Simulation summary

TaTi3Ge2 (P2/m, no. 10) by HSE12s+SOC => computed E_g 0.0 eV
K2TeS2 (Cmc21, no. 36) by hybrid DFT (HSE06) => computed E_g 1.8 eV
strontium dioxide (C2/c, no. 15) by DFT-PBEsol => computed E_g 2.9 eV
silicon(IV) selenide (Ibam, no. 72) by revPBE0 => computed E_g 3.7 eV; vs measured: SiSe2 (phase not stated): band gap 2.4 eV
GaZnPdBa (Cm, no. 8) by hybrid DFT (HSE06) => computed E_g 0.0 eV
SrAg2Te2 (I4/mmm) by hybrid DFT (HSE06) => computed E_g 1.3 eV
SnCdK2S4 (I-42m, no. 121) by PBEsol+D3(BJ) => computed E_g 2.1 eV; vs measured: SnCdK2S4 (monoclinic): band gap 2.2 eV
AlNiCoNb (F-43m, no. 216), +2% strain along [111], no Poisson relaxation by hybrid DFT (HSE06) => computed E_g 0.0 eV